Calculated properties

tetragonal zircon BiVO₄ [I4₁/amd], under biaxial strain of -0.8% in the (100) plane
functional: DFT-PBEsol
remark: doubtful
electron effective mass m*: 1.25 m₀

trigonal Ca₂Al₂Te₅ [P3̄m1], ε_biax = +1.6% in the (0001) plane, all other strains zero
functional: HSE06+D3
theoretical band gap: 0.9 eV

trigonal Pr₂GeBr₂ [P3̄m1]
functional: r2SCAN+D3(BJ)
near-Fermi-level density of states (DOS, window half-width ≈ 0.2 eV): 2.816 states/eV per atom
electron spin polarization in an energy window around EF: 81.69 %
largest atomic spin magnetic moment: 2.073 μ_B

tetragonal MnFe₃Ni₁₂ [P4/mmm]
functional: PET-OMat-S (machine-learned potential)
volume: 11 Å^3/atom

triclinic C₂₂H₂₄S₂ [P1̄], P = 0.5 GPa
functional: rVV10
remark: doubtful
electron effective mass m*: 3.31 m₀

pyrite-type PtBi2 [Pa-3]
functional: DFT-PBEsol
near-Fermi-level density of states (DOS, window half-width ≈ 0.4 eV): 0.380 states/eV per atom

tetragonal BeMg₃S₄ [I4̄2m]
functional: DFT-PBEsol
bulk modulus B0: 66 GPa

monoclinic YInCu₂Te₄ [P2/m]
functional: DFT-PBEsol
reflectance (589 nm): 42.95 %
real part of the complex refractive index at 589 nm: 4.108
extinction coefficient at 589 nm: 1.646
real part of the complex refractive index at 193 nm: 1.324
extinction coefficient at 193 nm: 2.082